Simulation summary

trigonal Al3 As1 P2 [No. 156], -0.75% uniaxial strain along [1-100]
functional: PET-OMAD-S (machine-learned potential)
energy relative to the unstrained cell: 0.374 meV/atom
uniaxial stress, positive in tension: -0.779 GPa

monoclinic Y2O3 [C2/m], +1.12% shear strain between [100] and [010]
functional: HSE
calculated smallest direct gap: 5.820 eV
measured: unstrained Y2O3 (Ia-3): band gap 5.6 eV (approximate value)

triclinic In2 P2 S2 Se1 Te5 [No. 1], +1% uniaxial strain along [010]
functional: r²SCAN
volume: 33 Å³ per atom

tetragonal Ag1 Ca1 Cs1 Te2 [No. 119]
functional: BLYP
electron effective mass: 0.21 electron masses

trigonal Cd1 Pb1 Se1 Te1 [No. 156], at 4.5 GPa
functional: rVV10
volume: 31 Å³ per atom

γ-CuTi-type TiAg, +2.4% uniaxial strain along [110]
functional: GGA-PBEsol
remark: without LO-TO splitting
highest zone-center phonon: 301 cm⁻¹

cubic Ag1 Cu1 Sb1 [No. 216], -4.5% biaxial strain in the (001) plane, other dimensions held
functional: r²SCAN
density of states within about 0.2 eV of the Fermi level: 0.302 states/eV per atom
mean Fermi velocity: 10.73 10⁵ m/s
energy relative to the unstrained cell: 54.21 meV/atom
mean in-plane stress, positive in tension: -11.33 GPa

orthorhombic Bi1 In2 O8 P1 [No. 71]
functional: RPA@r2SCAN
remark: doubtful: the cell and its end members may not have kept one structure
energy of mixing from InBiO4 and InPO4 in the Cmmm structure: 41.52 meV/atom

hexagonal N1 Ta1 [No. 189], +1.6% biaxial strain in the (0001) plane, other dimensions held
functional: HSE
calculated band gap: 0.0 eV
measured: unstrained N1 Ta1 (ε, hexagonal, P-62m): band gap 0 eV (a metal, no gap)

tetragonal Ga6 Mg1 Zr1 [No. 123]
functional: r2SCAN+D3(BJ)
volume: 17 Å³ per atom

AlZrZnSn [Pmmm]
functional: PET-MAD-S 1.6 (machine-learned potential)
remark: without LO-TO splitting
highest zone-center phonon: 302 cm⁻¹

cubic Ag7 Pd1 [No. 225]
functional: GGA-PBEsol
density of states within about 0.2 eV of the Fermi level: 0.244 states/eV per atom
shear modulus (Hill average): 41.76 GPa
Young's modulus (Hill average): 113.1 GPa
elastic constant C11: 159.6 GPa
elastic constant C12: 114.0 GPa
elastic constant C44: 62.51 GPa

tetragonal Co2 Hf1 Si2 [No. 139]
functional: SevenNet-0 (machine-learned potential)
volume: 13 Å³ per atom

PtPd3 [Cmmm]
functional: SCAN
volume: 15 Å³ per atom

orthorhombic Al1 Ga2 In2 Sb5 [No. 44]
functional: GGA-PBEsol
lowest optical phonon at the zone centre (negative if imaginary): 34.44 cm⁻¹
mean lattice thermal conductivity at 300 K: 9.799 W/(m K)
mean lattice thermal conductivity at 300 K with a single isotope of each element: 9.860 W/(m K)

tetragonal Cd3 Li1 Pt4 [No. 139]
functional: optB86b-vdW
remark: doubtful: it includes the strain energy of another functional's geometry
formation energy: -0.4 eV per atom